DFT results

We ran vdW-DF3-opt2 on InSiS3 (space group P-31m) and found that its minimum optical phonon frequency ω_min at the Γ point (imaginary modes negative) is 47.26 cm-1.

We ran r2SCAN meta-GGA on Ga7As6P (space group I-4m2) and found that its E_form is -0.46 eV per atom.

When Ta2CrCo (space group Fm-3m) (in the unit cell of Ta2CrRu) is calculated with r2SCAN meta-GGA (remark: without LO-TO splitting), the ω_max(Γ) is 254 cm-1.

When B4 magnesium selenide ((10-10) in-plane biaxial strain of -1.5%) is calculated with PBEsol+D3(BJ)+SOC, the atomic volume is 25.0 Å³ per atom.

When MoNb2Ru3 (space group P4/mmm) is calculated with r2SCAN meta-GGA, the density of states within about 0.2 eV of the Fermi energy is 1.196 states/eV per atom.

When PdCu2 (space group C2/m) (under 4 GPa) is calculated with r2SCAN meta-GGA, the atomic volume is 12.4 Å³ per atom.

When RbKAuAs (space group P2_1/m) ((010) in-plane biaxial strain of -0.75%) is calculated with DFT (PBEsol) (remark: without LO-TO splitting), the ω_max(Γ) is 213 cm-1.

When NbIr4 (space group I4/m) is calculated with HSE06 hybrid DFT, the minimum optical phonon frequency ω_min at the Γ point (imaginary modes negative) is 105.8 cm-1.

We ran vdW-DF3-opt1 on RuRhPt4Al6 (space group I4/mmm) and found that its calculated Eg is 0.00 eV.

When HfSiO4 (space group I41/amd) (+0.5% uniaxial strain along [001]) is calculated with r2SCAN meta-GGA, the strain energy per atom is 0.337 meV/atom and the axial stress under uniaxial loading (tensile positive) is 1.995 GPa.

When 1T-palladium diselenide (under 4 GPa) is calculated with PBEsol+DMFT, the largest screened d-shell local moment in the paramagnetic phase is 0.032 μ_B, the largest instantaneous d-shell magnetic moment is 0.942 μ_B and the quasiparticle mass enhancement is 1.032.

When TiSiSb (space group P4/nmm) is calculated with r2SCAN meta-GGA, the density of states within about 0.2 eV of the Fermi energy is 0.428 states/eV per atom, the free-carrier plasma energy averaged over all directions is 4.032 eV, the in-plane Drude plasma frequency is 4.584 eV, the c-axis Drude plasma frequency is 2.600 eV, the bulk resistivity × MFP, directional mean is 16.12 10⁻¹⁶ Ω m² and the (ρλ)_ab is 12.56 10⁻¹⁶ Ω m².

We ran DFT (PBEsol) on MgZr3N (space group Pmmm) and found that its minimum optical phonon frequency ω_min at the Γ point (imaginary modes negative) is 132.3 cm-1.

We ran SevenNet-0 (machine-learned potential) on CaZnCuGe2 (space group I-4m2) and found that its atomic volume is 18.6 Å³ per atom.

When Li2PdAl (space group F-43m) (in the unit cell of Li2AgAl) is calculated with BLYP, the density of states within about 0.2 eV of the Fermi energy is 0.419 states/eV per atom, the average band velocity magnitude at EF is 7.779 10⁵ m/s, the free-carrier plasma energy averaged over all directions is 6.681 eV and the bulk resistivity × MFP, directional mean is 9.367 10⁻¹⁶ Ω m².

When Sr2Sc3InO8 (space group Cm) ((100) in-plane biaxial strain of +1.5%) is calculated with DFT (PBEsol), the atomic volume is 12.8 Å³ per atom.

When GaAlP2 (space group R-3m) (+3% biaxial strain parallel to (0001), zero out-of-plane strain) is calculated with GFN1-xTB (tight binding), the minimum optical phonon frequency ω_min at the Γ point (imaginary modes negative) is 53.27 cm-1.

When δ-Al3Ni2 (space group P-3m1) (+2.25% shear strain between [0001] and [11-20]) is calculated with MEAM (force field) (remark: without LO-TO splitting), the ω_max(Γ) is 420 cm-1.

When CaSr2Sb2 (space group P-3m1) is calculated with DFT (PBEsol) (remark: without LO-TO splitting), the ω_max(Γ) is 143 cm-1.

We ran DFT (PBEsol) on PdAg8 (space group I4/mmm) (remark: without LO-TO splitting) and found that its ω_max(Γ) is 165 cm-1.

When V5Pd (space group Cmmm) (-0.75% uniaxial strain along [001]) is calculated with MEAM (force field) (remark: doubtful: it relaxed to a cell whose proportions differ from the given one's by over 8%), the strain energy per atom is 0.123 meV/atom and the axial stress under uniaxial loading (tensile positive) is -0.385 GPa.

We ran PET-OMat-S (machine-learned potential) on RhPd5 (space group P4/mmm) (-3% biaxial strain in the (100) plane) and found that its strain energy per atom is 20.70 meV/atom and its average in-plane normal stress (+ tensile, − compressive) is -7.306 GPa.

When Co2Ge2Si (space group P-3m1) is calculated with PBEsol+DMFT, the largest screened d-shell local moment in the paramagnetic phase is 0.080 μ_B, the largest instantaneous d-shell magnetic moment is 1.323 μ_B and the quasiparticle mass enhancement is 1.206.

When Ta3Mo (space group Cmmm) is calculated with r2SCAN meta-GGA, the ρ(300 K) is 13.6 μΩ-cm.